1. Pt7Ni (#225), under biaxial strain of +1% in the (001) plane: MACE-MPA-0 (machine-learned potential) lowest zone-centre optic mode frequency (negative when imaginary) 64.46 1/cm
2. Ba4P2IBr (#10): PET-OMat-S (machine-learned potential) lowest zone-centre optic mode frequency (negative when imaginary) 45.63 1/cm
3. MgCu4P2 (#136), under biaxial strain of -1.6% in the (001) plane: SevenNet-0 (machine-learned potential) lowest zone-centre optic mode frequency (negative when imaginary) 69.99 1/cm
4. LiPbSeI (#160): PET-MAD-S 1.6 (machine-learned potential) lowest zone-centre optic mode frequency (negative when imaginary) 52.85 1/cm
5. CaInO2Cl (#12): r2SCAN meta-GGA lowest zone-centre optic mode frequency (negative when imaginary) 80.77 1/cm
6. TiGe2 (#180): DFT-LDA lowest zone-centre optic mode frequency (negative when imaginary) 106.6 1/cm
7. ordered Hf0.25Zr0.75O2 (#25): GGA-PBEsol lowest zone-centre optic mode frequency (negative when imaginary) 21.12 1/cm, average ε∞ 3.193, n∞ (orientational average) 1.787
8. 10H-ZnS, under biaxial strain of -1.6% in the (0001) plane: r2SCAN meta-GGA lowest zone-centre optic mode frequency (negative when imaginary) 27.49 1/cm, average ε∞ 5.435, n∞ (orientational average) 2.331, birefringence (ne − no) 0.033 [expt.: unstrained ZnS (phase not stated): electronic permittivity 5.2; unstrained ZnS (wurtzite, P63mc): size of the birefringence 0.004 (single crystal, at 1400 nm); unstrained ZnS (zincblende, F-43m): refractive index 2.37 (average index)]